| compound | symmetry | theory | remark | ratio of bulk to shear moduli (K/G) | longitudinal sound velocity v_L [km/s] | shear-wave speed c_s [km/s] | Debye sound velocity v_D [km/s] | Debye temperature T_D [K] | minimum phonon thermal conductivity [W/(m K)] |
|---|---|---|---|---|---|---|---|---|---|
| KAlO2 | Fd-3m | r²SCAN | - | 2.43 | 7.76 | 4.00 | 4.48 | 531 | 1.4 |
| Sm3Tl5 | Cmcm | r²SCAN | metallic, and in good metals electrons carry most of the heat | 2.38 | 2.90 | 1.51 | 1.69 | 166 | 0.36 |